Computed values

| Compound | Symmetry | Case | Functional | Remark | Result | measured |
|---|---|---|---|---|---|---|
| cubic barium titanate | Pm$\bar{3}$m, #221 | external pressure of 4 GPa | B3LYP | - | calculated band gap 3.60 eV | BaTiO3 (Pm-3m) at ambient pressure: band gap = 3.41 eV (thermal gap from high-temperature equilibrium conductivity (above 600 C), conductivity minimum vs PO2) |
| hexagonal CoPd$_5$ | P$\bar{6}$2m, #189 | all spins aligned parallel | BLYP | - | volume 15.6 Å³ per atom | - |
| triclinic C$_6$H$_{22}$Br$_4$N$_2$Sn | P$\bar{1}$, #2 | - | vdW-DF-cx | - | mean electron mass 1.12 electron masses | - |
| orthorhombic VSnS$_3$Se | Ima2, #46 | +1% (001) biaxial strain | PBEsol+DMFT | - | largest lasting moment of a d shell in the paramagnet 0.817 μB; largest instantaneous moment of a d shell 1.913 μB; mass enhancement of the quasiparticles 1.702 | - |
| orthorhombic Rb$_2$Ag$_2$HfSe$_4$ | C222, #21 | - | DFT-HSE06 | - | onset of strong absorption (10 per μm) 3.750 eV; reflectance at 589 nm 15.24 %; refractive index at 589 nm 2.281; extinction coefficient at 589 nm 0.000; refractive index at 193 nm 1.872; extinction coefficient at 193 nm 1.039 | - |
| SnO2 | C2/m | - | SCAN | - | calculated smallest direct gap 2.013 eV | SnO2 (tetragonal, P42/mnm): band gap = 3.6 eV |
| AlB2-type NbB2 | P6/mmm | - | optB88-vdW | - | volume 9.3 Å³ per atom | - |
| monoclinic SnAs (tin arsenide) | C2/m, #12 | - | DFT-HSE06 | - | calculated band gap 0.50 eV | - |
| tetragonal Cd$_3$SnS$_3$Se | P4/mmm, #123 | - | DFT-PBEsol | - | reflectance at 589 nm 43.43 %; refractive index at 589 nm 3.497; extinction coefficient at 589 nm 2.123; refractive index at 193 nm 1.305; extinction coefficient at 193 nm 1.826 | - |
| PtTe2 | P63/mmc | - | SCAN | - | density of states within about 0.2 eV of the Fermi level 0.423 states/eV per atom | - |
| monoclinic K$_2$N$_2$Cl | C2/m, #12 | uniaxial [100] strain of +2.25%, laterally clamped | DFT-PBEsol | - | density of states within about 0.2 eV of the Fermi level 0.551 states/eV per atom; energy relative to the unstrained cell 1.128 meV/atom; uniaxial stress, positive in tension 0.793 GPa | - |
| Au9In3Bi2Sb | R3 | - | DFT-PBEsol | - | density of states within about 0.4 eV of the Fermi level 0.348 states/eV per atom | - |
| hexagonal Cu$_3$Rh | P6$_3$/mmc, #194 | - | DFT-PBEsol | - | volume 12.0 Å³ per atom | - |
| rhombohedral MnAl$_2$HfO$_6$ | R3, #146 | - | DFT-PBEsol | not the ground state | elastic constant C44 83.12 GPa; largest spin moment on one atom 4.203 μB; Poisson's ratio (Hill average) 0.290; longitudinal speed of sound in a polycrystal 6.895 km/s; transverse speed of sound in a polycrystal 3.751 km/s; elastic Debye temperature 580.8 K | - |
| orthorhombic Ca$_2$SbPO$_6$ | Cmcm, #63 | - | PET-OMat-S (machine-learned potential) | - | volume 15.7 Å³ per atom | - |
| hexagonal Na$_2$NbVS$_4$ | P$\bar{6}$m2, #187 | - | DFT-PBEsol | - | energy of formation -1.22 eV per atom | - |